Computed values

HSE06 predicts that interstitial N in β-Si3N4 in P63/m (net spin 0 μB at charge -1 and 1 μB at charge -2, in a metastable form at charge -1) (remark: one charge is never the lowest (negative U)) has a generalised configuration coordinate offset ΔQ between the -1 and -2 charge states of 2.19 amu^½ Å and a maximum atomic displacement between charge states -1 and -2 of 0.33 Å. HSE06 gives Cr_Hf in m-hafnium oxide (net spin moment: 3 μB for charge -1, 4 μB for charge -2) a generalised configuration coordinate offset ΔQ between the -1 and -2 charge states of 6.12 amu^½ Å and a maximum atomic displacement between charge states -1 and -2 of 0.65 Å. HISS gives Fe on Si's site in diamond cubic Si in Fd-3m (net spin 3 μB at charge +1 and 4 μB at charge 0) (remark: a lower electronic state was found; the spin is unsure) a generalised configuration coordinate offset ΔQ between the +1 and 0 charge states of 1.19 amu^½ Å and a maximum atomic displacement between charge states +1 and 0 of 0.09 Å. DD-r2SCAN gives Sn on Ga's site next to interstitial H in InGaZnO4 in P2/m (with its cations ordered, net spin 1 μB at charge +1 and 0 μB at charge 0, in a metastable form at charge 0) (remark: one charge is never the lowest (negative U); the pair isn't bound at some charges) a generalised configuration coordinate offset ΔQ between the +1 and 0 charge states of 5.65 amu^½ Å and a maximum atomic displacement between charge states +1 and 0 of 0.97 Å.